Relaxed structures from a DFT study of the reaction O-H* + SiMe4 → O-SiMe3* + CH4 (first ligand exchange) on hydroxylated α-Al2O3(0001), with 15.3 bridging OH per nm²

They can include metastable forms, forms that only their symmetry keeps from distorting, and reference structures, such as a clean host or a free molecule. Many lattices were held, and may come from another functional. Learned potentials proposed many of the starting structures, and made any amorphous part.

A slab (49 Al, 4 C, 33 H, 84 O and 1 Si atoms), relaxed in r2SCAN+rVV10 with the first 35 atoms held:
171
Lattice="12.5758 0 0 -6.2879 10.891 0 0 0 25" pbc="T T F"
Al 0.001 0 6
Al 8.085 1.556 6
Al 3.594 3.112 6
Al -0.897 4.668 6
Al 7.187 6.224 6
Al 2.696 7.78 6
Al -1.796 9.335 6
O 11.002 0.59 6.137
O 1.299 1.069 6.137
O 3.871 1.453 6.137
O 6.511 2.146 6.137
O 9.383 2.625 6.137
O -0.621 3.009 6.137
O 2.019 3.702 6.137
O 4.892 4.181 6.137
O 7.464 4.565 6.137
O -2.472 5.258 6.137
O 0.401 5.737 6.137
O 2.972 6.121 6.137
O 5.612 6.814 6.137
O -4.091 7.293 6.137
O -1.519 7.677 6.137
O 1.121 8.369 6.137
O 3.994 8.848 6.137
O 6.565 9.233 6.137
O -3.37 9.925 6.137
O -0.498 10.404 6.137
O 2.074 10.789 6.137
Al 5.391 1.038 7.002
Al 0.899 2.594 7.002
Al 8.984 4.149 7.002
Al 4.492 5.705 7.002
Al 0.001 7.261 7.002
Al -4.491 8.817 7.002
Al 3.594 10.373 7.002
Al 2.696 0.519 7.279
Al 10.78 2.075 7.279
Al 6.289 3.631 7.278
Al 1.797 5.187 7.278
Al -2.694 6.742 7.279
Al 5.39 8.298 7.278
Al 0.899 9.854 7.278
O 4.276 0.066 8.279
O 6.787 0.559 8.276
O 9.599 0.932 8.277
O -0.215 1.622 8.279
O 2.296 2.114 8.276
O 5.107 2.487 8.276
O 7.869 3.178 8.279
O 10.38 3.671 8.277
O 0.615 4.044 8.277
O 3.378 4.734 8.278
O 5.889 5.227 8.276
O 8.7 5.599 8.277
O -1.114 6.29 8.279
O 1.398 6.782 8.275
O 4.209 7.155 8.276
O 6.971 7.846 8.279
O -3.093 8.338 8.276
O -0.283 8.711 8.277
O 2.479 9.402 8.278
O 4.991 9.894 8.276
O -4.774 10.267 8.277
Al 8.086 1.555 9.15
Al 3.595 3.11 9.147
Al -0.897 4.666 9.15
Al 7.188 6.222 9.15
Al 2.697 7.778 9.146
Al -1.795 9.334 9.15
Al -6.286 10.889 9.149
Al 5.388 1.038 9.606
Al 0.895 2.593 9.606
Al 8.98 4.15 9.607
Al 4.49 5.705 9.605
Al -0.002 7.262 9.605
Al -4.494 8.817 9.607
Al 3.591 10.374 9.606
O 8.359 0.123 10.457
O 11.187 0.478 10.463
O 1.112 0.963 10.462
O 3.868 1.676 10.458
O 6.695 2.034 10.464
O 9.196 2.52 10.463
O -0.622 3.234 10.46
O 2.203 3.588 10.461
O 4.705 4.074 10.459
O 7.461 4.79 10.46
O -2.287 5.145 10.464
O 0.214 5.631 10.462
O 2.971 6.346 10.456
O 5.797 6.701 10.464
O 8.297 7.187 10.462
O -1.52 7.901 10.46
O 1.305 8.257 10.461
O 3.808 8.742 10.458
O 6.563 9.457 10.46
O -3.185 9.812 10.463
O -0.685 10.298 10.462
Al 2.696 0.516 11.382
Al 10.781 2.074 11.384
Al 6.289 3.629 11.384
Al 1.798 5.185 11.379
Al -2.694 6.74 11.382
Al 5.392 8.297 11.383
Al 0.899 9.854 11.38
Al 12.554 0.02 11.717
Al 8.063 1.577 11.718
Al 3.571 3.129 11.712
Al -0.918 4.688 11.718
Al 7.164 6.243 11.718
Al 2.676 7.8 11.709
Al -1.818 9.354 11.718
O 6.939 0.442 12.603
H 4.823 0.601 12.643
O 9.605 1.099 12.56
O -0.424 1.541 12.624
O 2.447 1.999 12.603
H 0.331 2.157 12.645
O 5.111 2.657 12.563
O 7.659 3.097 12.624
O -2.043 3.555 12.604
H 8.413 3.714 12.646
O 0.625 4.216 12.565
O 3.176 4.657 12.608
O 6.036 5.112 12.602
H 3.935 5.268 12.612
O 8.706 5.767 12.562
O -1.321 6.211 12.621
O 1.556 6.669 12.604
H -0.571 6.833 12.635
O 4.213 7.325 12.562
O 6.762 7.765 12.623
O -2.941 8.22 12.605
H 7.517 8.381 12.644
O -0.275 8.879 12.566
O 2.276 9.326 12.604
O 5.141 9.778 12.603
H 3.03 9.943 12.628
O -4.768 10.435 12.562
O -2.22 10.876 12.623
H 7.331 0.159 13.434
H 2.849 1.713 13.428
H -1.649 3.269 13.433
H 6.421 4.832 13.437
H 1.967 6.373 13.422
H -2.543 7.932 13.431
H 5.535 9.488 13.431
H 9.777 1.341 13.47
H 5.277 2.921 13.469
H 0.785 4.476 13.474
H 8.875 6.025 13.469
H 4.38 7.568 13.474
H -0.113 9.144 13.473
H -4.601 10.696 13.468
H 3.449 5.49 14.849
H 2.215 8.574 14.799
H 0.264 6.192 14.914
C 3.49 5.694 15.925
C 2.271 8.517 15.892
C 0.438 6.068 15.989
H 4.461 6.153 16.143
H 0.355 5.002 16.229
H 3.231 8.949 16.196
H 1.484 9.164 16.295
H 3.469 4.721 16.43
H -0.387 6.578 16.498
Si 2.087 6.772 16.543
C 2.144 6.798 18.415
H 1.989 5.798 18.831
H 3.113 7.158 18.775
H 1.373 7.453 18.831

A slab (49 Al, 4 C, 33 H, 84 O and 1 Si atoms), relaxed in r2SCAN+rVV10 with the first 35 atoms held:
171
Lattice="12.5758 0 0 -6.2879 10.891 0 0 0 25" pbc="T T F"
Al 0.001 0 6
Al 8.085 1.556 6
Al 3.594 3.112 6
Al -0.897 4.668 6
Al 7.187 6.224 6
Al 2.696 7.78 6
Al -1.796 9.335 6
O 11.002 0.59 6.137
O 1.299 1.069 6.137
O 3.871 1.453 6.137
O 6.511 2.146 6.137
O 9.383 2.625 6.137
O -0.621 3.009 6.137
O 2.019 3.702 6.137
O 4.892 4.181 6.137
O 7.464 4.565 6.137
O -2.472 5.258 6.137
O 0.401 5.737 6.137
O 2.972 6.121 6.137
O 5.612 6.814 6.137
O -4.091 7.293 6.137
O -1.519 7.677 6.137
O 1.121 8.369 6.137
O 3.994 8.848 6.137
O 6.565 9.233 6.137
O -3.37 9.925 6.137
O -0.498 10.404 6.137
O 2.074 10.788 6.137
Al 5.39 1.038 7.002
Al 0.899 2.594 7.002
Al 8.984 4.149 7.002
Al 4.492 5.705 7.002
Al 0.001 7.261 7.002
Al -4.49 8.817 7.002
Al 3.594 10.373 7.002
Al 2.696 0.519 7.278
Al 10.78 2.075 7.279
Al 6.289 3.631 7.278
Al 1.798 5.187 7.278
Al -2.694 6.743 7.279
Al 5.39 8.298 7.279
Al 0.899 9.854 7.278
O 4.277 0.066 8.279
O 6.788 0.559 8.277
O 9.599 0.932 8.278
O -0.216 1.623 8.278
O 2.296 2.115 8.275
O 5.108 2.488 8.276
O 7.869 3.178 8.279
O 10.381 3.671 8.277
O 0.616 4.044 8.277
O 3.377 4.734 8.278
O 5.889 5.227 8.276
O 8.7 5.599 8.278
O -1.113 6.29 8.279
O 1.398 6.783 8.277
O 4.209 7.155 8.277
O 6.971 7.845 8.279
O -3.093 8.338 8.276
O -0.282 8.711 8.278
O 2.479 9.402 8.279
O 4.99 9.895 8.276
O -4.773 10.267 8.276
Al 3.596 3.11 9.147
Al -0.897 4.667 9.149
Al 2.697 7.779 9.149
Al -1.795 9.334 9.15
Al -6.286 10.889 9.147
Al 8.086 1.555 9.15
Al 7.187 6.222 9.15
Al 5.389 1.037 9.607
Al 0.896 2.593 9.605
Al 8.98 4.151 9.607
Al 4.489 5.705 9.606
Al -0.002 7.263 9.606
Al -4.493 8.817 9.607
Al 3.591 10.374 9.607
O 8.361 0.123 10.461
O 11.187 0.479 10.464
O 1.111 0.963 10.458
O 3.868 1.676 10.456
O 6.695 2.034 10.465
O 9.196 2.521 10.463
O -0.621 3.234 10.461
O 2.203 3.589 10.462
O 4.705 4.074 10.46
O 7.461 4.789 10.461
O -2.287 5.145 10.464
O 0.214 5.633 10.461
O 2.971 6.346 10.459
O 5.797 6.7 10.464
O 8.298 7.187 10.462
O -1.52 7.901 10.461
O 1.306 8.257 10.465
O 3.807 8.744 10.463
O 6.561 9.456 10.455
O -3.183 9.812 10.461
O -0.684 10.298 10.463
Al 2.696 0.515 11.38
Al 10.78 2.073 11.383
Al 6.288 3.629 11.386
Al 1.798 5.186 11.378
Al -2.693 6.741 11.383
Al 5.392 8.297 11.382
Al 0.9 9.853 11.385
Al 12.556 0.019 11.713
Al 8.063 1.577 11.718
Al 3.571 3.127 11.711
Al -0.92 4.688 11.715
Al 7.165 6.243 11.718
Al 2.674 7.801 11.717
Al -1.817 9.356 11.718
O -4.764 10.427 12.546
O 6.939 0.443 12.606
H 4.821 0.603 12.647
O 9.606 1.1 12.564
O -0.417 1.544 12.62
O 2.445 1.996 12.598
H 0.335 2.164 12.627
O 5.11 2.658 12.563
O 7.661 3.098 12.624
O -2.042 3.554 12.605
H 8.414 3.715 12.644
O 0.622 4.217 12.568
O 3.172 4.654 12.614
O 6.038 5.11 12.604
H 3.929 5.268 12.635
O 8.707 5.767 12.562
O -1.32 6.208 12.624
O 1.553 6.665 12.606
H -0.568 6.827 12.644
O 4.215 7.324 12.563
O 6.763 7.765 12.622
O -2.94 8.221 12.606
H 7.517 8.382 12.64
O -0.276 8.878 12.563
O 2.272 9.322 12.624
O 5.147 9.779 12.607
H 3.026 9.938 12.645
O -2.22 10.877 12.624
H 7.338 0.159 13.433
H 2.833 1.701 13.427
H -1.645 3.271 13.434
H 6.427 4.821 13.435
H 1.96 6.38 13.429
H -2.537 7.93 13.43
H 5.553 9.494 13.431
H 9.771 1.364 13.47
H 5.255 2.918 13.473
H 0.773 4.532 13.461
H 8.874 6.028 13.469
H 4.383 7.591 13.467
H -0.107 9.139 13.469
H -4.595 10.652 13.462
H 0.823 1.076 14.733
H 3.166 3.543 14.735
H 0.104 3.78 15.352
H 2.153 0.185 15.535
H 4.139 2.362 15.644
C 1.298 0.853 15.695
C 3.366 3.135 15.732
H 0.565 0.308 16.3
H 3.785 3.946 16.337
C 0.42 3.676 16.396
Si 1.824 2.442 16.54
H 0.701 4.668 16.763
H -0.457 3.351 16.965
C 2.183 2.102 18.345
H 3.004 1.385 18.454
H 1.31 1.684 18.856
H 2.473 3.016 18.873

A slab (49 Al, 3 C, 29 H, 84 O and 1 Si atoms), relaxed in r2SCAN+rVV10 with the first 35 atoms held:
166
Lattice="12.5758 0 0 -6.2879 10.891 0 0 0 25" pbc="T T F"
Al 0.001 0 6
Al 8.085 1.556 6
Al 3.594 3.112 6
Al -0.897 4.668 6
Al 7.187 6.224 6
Al 2.696 7.78 6
Al -1.796 9.335 6
O 11.002 0.59 6.137
O 1.299 1.069 6.137
O 3.871 1.453 6.137
O 6.511 2.146 6.137
O 9.383 2.625 6.137
O -0.621 3.009 6.137
O 2.019 3.702 6.137
O 4.892 4.181 6.137
O 7.464 4.565 6.137
O -2.472 5.258 6.137
O 0.401 5.737 6.137
O 2.972 6.121 6.137
O 5.612 6.814 6.137
O -4.091 7.293 6.137
O -1.519 7.677 6.137
O 1.121 8.369 6.137
O 3.994 8.848 6.137
O 6.565 9.233 6.137
O -3.37 9.925 6.137
O -0.498 10.404 6.137
O 2.074 10.789 6.137
Al 5.391 1.038 7.002
Al 0.899 2.594 7.002
Al 8.984 4.149 7.002
Al 4.492 5.705 7.002
Al 0.001 7.261 7.002
Al -4.491 8.817 7.002
Al 3.594 10.373 7.002
Al 2.696 0.519 7.276
Al 10.78 2.075 7.278
Al 6.289 3.631 7.277
Al 1.798 5.188 7.28
Al -2.694 6.742 7.278
Al 5.39 8.298 7.279
Al 0.9 9.854 7.277
O 4.277 0.066 8.275
O 6.789 0.56 8.274
O 9.599 0.932 8.276
O -0.214 1.623 8.276
O 2.297 2.115 8.274
O 5.108 2.487 8.276
O 7.87 3.178 8.278
O 10.38 3.672 8.274
O 0.618 4.046 8.278
O 3.377 4.737 8.283
O 5.889 5.225 8.272
O 8.701 5.6 8.276
O -1.11 6.288 8.281
O 1.399 6.783 8.282
O 4.203 7.152 8.286
O 6.971 7.846 8.275
O -3.092 8.338 8.273
O -0.279 8.71 8.277
O 2.476 9.402 8.28
O 4.991 9.894 8.275
O -4.773 10.268 8.275
Al 0.002 0.001 9.146
Al 8.087 1.555 9.149
Al 3.595 3.11 9.147
Al -0.896 4.664 9.147
Al 7.185 6.221 9.145
Al -1.792 9.334 9.142
Al 2.693 7.783 9.163
Al 5.391 1.038 9.603
Al 0.899 2.596 9.607
Al 8.982 4.151 9.604
Al 4.483 5.706 9.612
Al 0.001 7.26 9.61
Al -4.492 8.817 9.602
Al 3.591 10.372 9.606
O -0.628 3.235 10.445
O 5.806 6.698 10.447
O 8.362 0.121 10.459
O 11.188 0.478 10.46
O 1.112 0.966 10.46
O 3.873 1.673 10.457
O 6.699 2.032 10.463
O 9.197 2.521 10.461
O 2.214 3.584 10.458
O 4.711 4.074 10.459
O 7.466 4.788 10.459
O -2.284 5.147 10.461
O 0.225 5.643 10.483
O 2.95 6.339 10.493
O 8.299 7.188 10.456
O -1.524 7.899 10.452
O 1.306 8.246 10.484
O 3.8 8.741 10.455
O 6.566 9.46 10.451
O -3.185 9.815 10.457
O -0.682 10.299 10.452
Al 2.696 0.516 11.379
Al 10.783 2.076 11.377
Al 6.295 3.629 11.38
Al 1.808 5.17 11.414
Al -2.698 6.742 11.376
Al 5.395 8.301 11.362
Al 0.904 9.851 11.379
Al 12.553 0.02 11.716
Al 8.066 1.575 11.717
Al 3.583 3.119 11.709
Al -0.918 4.693 11.71
Al 7.164 6.245 11.712
Al 2.676 7.781 11.749
Al -1.82 9.357 11.7
O 0.63 4.202 12.51
O 4.259 7.316 12.494
O -0.278 8.88 12.536
O 6.944 0.437 12.604
H 4.826 0.598 12.638
O 9.61 1.104 12.56
O -0.42 1.546 12.616
O 2.455 1.996 12.607
H 0.339 2.156 12.622
O 5.124 2.648 12.558
O 7.666 3.098 12.622
O -2.036 3.56 12.604
H 8.424 3.71 12.642
O 3.183 4.631 12.618
O 6.048 5.109 12.61
H 3.926 5.26 12.637
O 8.707 5.769 12.559
O -1.319 6.217 12.621
H -0.596 6.868 12.604
O 6.769 7.77 12.612
O -2.943 8.226 12.593
H 7.526 8.382 12.635
O 2.281 9.319 12.629
O 5.14 9.779 12.595
H 3.044 9.926 12.644
O -4.767 10.436 12.557
O -2.216 10.873 12.618
O 1.628 6.681 12.806
H 7.344 0.151 13.431
H 2.865 1.696 13.424
H -1.635 3.263 13.426
H 0.826 4.325 13.438
H 6.471 4.81 13.421
H 4.484 7.437 13.415
H -2.56 7.951 13.431
H -0.157 9.161 13.443
H 5.524 9.471 13.421
H 9.778 1.361 13.467
H 5.286 2.915 13.464
H 8.872 6.037 13.464
H -4.602 10.692 13.465
Si 1.652 6.676 14.456
H -0.546 7.801 14.945
H 1.757 4.2 15.009
H 4.095 6.328 14.987
H 3.659 8.066 15.033
H 0.071 4.805 15.113
H 0.816 8.96 15.055
C 0.497 7.93 15.247
C 1.127 5.057 15.269
C 3.315 7.049 15.251
H 1.245 5.213 16.347
H 3.179 6.992 16.337
H 0.539 7.785 16.332

A slab (49 Al, 3 C, 29 H, 84 O and 1 Si atoms), relaxed in r2SCAN+rVV10 with the first 35 atoms held:
166
Lattice="12.5758 0 0 -6.2879 10.891 0 0 0 25" pbc="T T F"
Al 0.001 0 6
Al 8.085 1.556 6
Al 3.594 3.112 6
Al -0.897 4.668 6
Al 7.187 6.224 6
Al 2.696 7.78 6
Al -1.796 9.335 6
O 11.002 0.59 6.137
O 1.299 1.069 6.137
O 3.871 1.453 6.137
O 6.511 2.146 6.137
O 9.383 2.625 6.137
O -0.621 3.009 6.137
O 2.019 3.702 6.137
O 4.892 4.181 6.137
O 7.464 4.565 6.137
O -2.472 5.258 6.137
O 0.401 5.737 6.137
O 2.972 6.121 6.137
O 5.612 6.814 6.137
O -4.091 7.293 6.137
O -1.519 7.677 6.137
O 1.121 8.369 6.137
O 3.994 8.848 6.137
O 6.565 9.233 6.137
O -3.37 9.925 6.137
O -0.498 10.404 6.137
O 2.074 10.789 6.137
Al 5.391 1.038 7.002
Al 0.899 2.594 7.002
Al 8.984 4.149 7.002
Al 4.492 5.705 7.002
Al 0.001 7.261 7.002
Al -4.491 8.817 7.002
Al 3.594 10.373 7.002
Al 2.696 0.519 7.276
Al 10.78 2.075 7.277
Al 6.289 3.631 7.277
Al 1.797 5.188 7.28
Al -2.694 6.742 7.278
Al 5.389 8.298 7.28
Al 0.899 9.854 7.278
O 4.277 0.065 8.276
O 6.788 0.56 8.274
O 9.6 0.932 8.274
O -0.215 1.624 8.278
O 2.297 2.115 8.272
O 5.107 2.486 8.273
O 7.87 3.178 8.277
O 10.382 3.67 8.273
O 0.616 4.046 8.278
O 3.375 4.739 8.282
O 5.889 5.227 8.271
O 8.7 5.6 8.275
O -1.109 6.289 8.283
O 1.399 6.783 8.283
O 4.203 7.152 8.286
O 6.97 7.847 8.277
O -3.092 8.338 8.274
O -0.28 8.711 8.277
O 2.477 9.401 8.282
O 4.991 9.894 8.275
O -4.773 10.268 8.275
Al 0.002 0.001 9.147
Al 8.089 1.555 9.146
Al 3.594 3.112 9.142
Al -0.897 4.663 9.149
Al 7.184 6.221 9.146
Al -1.792 9.333 9.145
Al 2.693 7.783 9.164
Al 5.392 1.038 9.602
Al 0.899 2.596 9.606
Al 8.981 4.151 9.603
Al 4.482 5.707 9.612
Al 0.002 7.257 9.611
Al -4.493 8.819 9.603
Al 3.592 10.372 9.606
O 8.361 0.129 10.45
O 4.714 4.069 10.445
O 11.188 0.48 10.462
O 1.113 0.964 10.46
O 3.871 1.672 10.453
O 6.697 2.034 10.46
O 9.199 2.523 10.46
O -0.62 3.237 10.458
O 2.205 3.584 10.457
O 7.463 4.79 10.456
O -2.284 5.144 10.454
O 0.23 5.638 10.488
O 2.954 6.348 10.495
O 5.799 6.699 10.457
O 8.296 7.188 10.454
O -1.52 7.904 10.456
O 1.3 8.247 10.483
O 3.807 8.738 10.458
O 6.565 9.46 10.454
O -3.184 9.814 10.458
O -0.681 10.299 10.459
Al 2.696 0.514 11.379
Al 10.783 2.078 11.381
Al 6.292 3.63 11.377
Al 1.811 5.177 11.42
Al -2.701 6.742 11.368
Al 5.395 8.302 11.374
Al 0.905 9.857 11.373
Al 12.555 0.022 11.715
Al 8.065 1.581 11.713
Al 3.583 3.116 11.695
Al -0.917 4.694 11.714
Al 7.162 6.244 11.714
Al -1.817 9.355 11.708
Al 2.676 7.79 11.751
O 4.249 7.326 12.541
O 6.944 0.445 12.605
H 4.822 0.606 12.639
O 9.607 1.107 12.559
O -0.419 1.546 12.619
O 2.453 1.999 12.602
H 0.343 2.152 12.63
O 5.12 2.649 12.554
O 7.664 3.101 12.618
O -2.036 3.562 12.607
H 8.418 3.717 12.638
O 0.628 4.231 12.565
O 3.193 4.637 12.565
O 6.042 5.108 12.606
H 3.931 5.266 12.615
O 8.705 5.767 12.554
O -1.338 6.223 12.585
H -0.611 6.868 12.614
O 6.77 7.769 12.616
O -2.95 8.227 12.592
H 7.529 8.379 12.637
O -0.278 8.886 12.581
O 2.286 9.351 12.573
O 5.143 9.783 12.598
H 3.044 9.962 12.6
O -4.766 10.438 12.559
O -2.216 10.876 12.619
O 1.634 6.7 12.808
H 7.367 0.159 13.42
H 2.86 1.707 13.423
H -1.638 3.267 13.431
H 6.456 4.812 13.422
H -2.574 7.944 13.429
H 5.529 9.489 13.428
H 9.774 1.356 13.469
H 5.272 2.924 13.459
H 0.829 4.368 13.491
H 8.882 6.021 13.46
H 4.467 7.484 13.459
H -0.175 9.251 13.462
H -4.599 10.694 13.466
Si 1.644 6.709 14.463
H -0.59 5.616 14.95
H 3.317 8.57 14.913
H 2.334 4.32 14.977
H 3.71 5.4 15.008
H -0.727 7.365 14.962
H 1.674 9.14 15.073
C -0.065 6.534 15.223
C 2.319 8.277 15.249
C 2.647 5.329 15.256
H 2.541 5.432 16.343
H 0.068 6.543 16.311
H 2.364 8.1 16.33

A slab (49 Al, 3 C, 29 H, 84 O and 1 Si atoms), relaxed in r2SCAN+rVV10 with the first 35 atoms held:
166
Lattice="12.5758 0 0 -6.2879 10.891 0 0 0 25" pbc="T T F"
Al 0.001 0 6
Al 8.085 1.556 6
Al 3.594 3.112 6
Al -0.897 4.668 6
Al 7.187 6.224 6
Al 2.696 7.78 6
Al -1.796 9.335 6
O 11.002 0.59 6.137
O 1.299 1.069 6.137
O 3.871 1.453 6.137
O 6.511 2.146 6.137
O 9.383 2.625 6.137
O -0.621 3.009 6.137
O 2.019 3.702 6.137
O 4.892 4.181 6.137
O 7.464 4.565 6.137
O -2.472 5.258 6.137
O 0.401 5.737 6.137
O 2.972 6.121 6.137
O 5.612 6.814 6.137
O -4.091 7.293 6.137
O -1.519 7.677 6.137
O 1.121 8.369 6.137
O 3.994 8.848 6.137
O 6.565 9.233 6.137
O -3.37 9.925 6.137
O -0.498 10.404 6.137
O 2.074 10.789 6.137
Al 5.391 1.038 7.002
Al 0.899 2.594 7.002
Al 8.984 4.149 7.002
Al 4.492 5.705 7.002
Al 0.001 7.261 7.002
Al -4.491 8.817 7.002
Al 3.594 10.373 7.002
Al 2.696 0.519 7.277
Al 10.78 2.075 7.277
Al 6.289 3.631 7.278
Al 1.797 5.188 7.28
Al -2.694 6.742 7.278
Al 5.389 8.298 7.28
Al 0.899 9.854 7.278
O 4.277 0.066 8.276
O 6.788 0.56 8.275
O 9.6 0.932 8.275
O -0.215 1.624 8.278
O 2.297 2.115 8.272
O 5.107 2.487 8.273
O 7.87 3.178 8.277
O 10.381 3.67 8.273
O 0.616 4.046 8.278
O 3.375 4.739 8.282
O 5.889 5.227 8.272
O 8.7 5.6 8.275
O -1.11 6.289 8.283
O 1.399 6.783 8.283
O 4.203 7.152 8.286
O 6.97 7.847 8.277
O -3.092 8.338 8.274
O -0.28 8.71 8.277
O 2.477 9.402 8.282
O 4.991 9.894 8.275
O -4.773 10.268 8.275
Al 0.002 0 9.147
Al 8.088 1.555 9.147
Al 3.595 3.112 9.142
Al -0.897 4.663 9.149
Al 7.184 6.221 9.146
Al -1.793 9.333 9.145
Al 2.693 7.783 9.165
Al 5.391 1.038 9.602
Al 0.9 2.596 9.606
Al 8.981 4.151 9.603
Al 4.482 5.707 9.613
Al 0.002 7.257 9.611
Al -4.493 8.819 9.603
Al 3.592 10.372 9.607
O 4.714 4.069 10.446
O 8.36 0.129 10.451
O 11.188 0.48 10.461
O 1.113 0.964 10.459
O 3.871 1.672 10.453
O 6.697 2.034 10.461
O 9.199 2.523 10.46
O -0.62 3.237 10.458
O 2.205 3.585 10.458
O 7.463 4.79 10.457
O -2.284 5.144 10.454
O 0.229 5.638 10.488
O 2.954 6.349 10.496
O 5.799 6.699 10.457
O 8.296 7.187 10.454
O -1.52 7.904 10.455
O 1.3 8.247 10.483
O 3.807 8.739 10.458
O 6.565 9.46 10.454
O -3.184 9.814 10.458
O -0.681 10.299 10.459
Al 2.696 0.514 11.379
Al 10.783 2.077 11.379
Al 6.292 3.63 11.378
Al 1.81 5.177 11.42
Al -2.702 6.742 11.367
Al 5.396 8.302 11.373
Al 0.905 9.857 11.374
Al 12.556 0.022 11.714
Al 8.064 1.58 11.714
Al 3.583 3.116 11.695
Al -0.917 4.693 11.714
Al 7.162 6.244 11.715
Al -1.817 9.355 11.708
Al 2.676 7.79 11.751
O 4.249 7.327 12.541
O 6.942 0.444 12.605
H 4.823 0.604 12.64
O 9.608 1.105 12.559
O -0.419 1.546 12.619
O 2.452 1.998 12.6
H 0.344 2.151 12.63
O 5.119 2.651 12.556
O 7.665 3.101 12.619
O -2.035 3.56 12.607
H 8.419 3.717 12.639
O 0.627 4.232 12.565
O 3.193 4.636 12.566
O 6.043 5.108 12.607
H 3.932 5.265 12.617
O 8.705 5.767 12.555
O -1.338 6.222 12.584
H -0.612 6.868 12.612
O 6.77 7.769 12.615
O -2.951 8.228 12.59
H 7.529 8.379 12.636
O -0.278 8.885 12.579
O 2.285 9.351 12.575
O 5.144 9.783 12.597
H 3.041 9.963 12.603
O -4.766 10.437 12.558
O -2.216 10.875 12.619
O 1.633 6.7 12.807
H 7.355 0.158 13.425
H 2.857 1.708 13.423
H -1.635 3.262 13.429
H 6.456 4.812 13.423
H -2.576 7.946 13.429
H 5.531 9.488 13.427
H 9.775 1.358 13.467
H 5.267 2.931 13.46
H 0.826 4.366 13.492
H 8.881 6.025 13.46
H 4.466 7.493 13.457
H -0.17 9.242 13.463
H -4.599 10.691 13.466
Si 1.635 6.706 14.463
H 3.311 8.569 14.908
H 2.314 4.305 14.971
H 3.687 5.386 15.028
H -0.611 5.639 14.951
H -0.733 7.389 14.953
H 1.668 9.129 15.097
C -0.078 6.554 15.219
C 2.62 5.314 15.258
C 2.32 8.266 15.254
H 2.498 5.411 16.344
H 0.054 6.569 16.307
H 2.376 8.078 16.332
